Calculated properties

HSE06@PBE run on SrMg2As2 (P-3m1) finished: calculated lowest direct bandgap = 2.192 eV
DFT-r2SCAN run on AsGa2N (No. 156) finished: density of states within about 0.2 eV of the Fermi energy = 0.118 states/eV per atom
rev-vdW-DF2 run on C4GeSi4Sn (No. 156), +1.5% equibiaxial strain in (0001) finished: E_strain = 7.632 meV atom⁻¹, direction-averaged in-plane stress σ_ip (positive for tension) = 5.877 GPa
PET-OMAD-S (machine-learned potential) run on SiGe9 (Cm) finished: lowest optical-branch frequency at the BZ center (negative for an imaginary mode) = 69.62 1/cm
rev-vdW-DF2 run on MoTaTe4 (P-6m2) finished: ΔH_f = -0.28 eV/atom
SCAN run on InS (indium monosulfide), atomically thin sheet finished: CBM depth below vacuum = 4.41 eV
SevenNet-l3i5+D3(BJ) (machine-learned potential) run on BrILiRb (No. 160) finished: lowest optical-branch frequency at the BZ center (negative for an imaginary mode) = 47.48 1/cm
DFT (LDA) run on PtTe2 (platinum ditelluride) (No. 164) (remark: doubtful) finished: ⟨v_F⟩ = 5.631 10⁵ m/s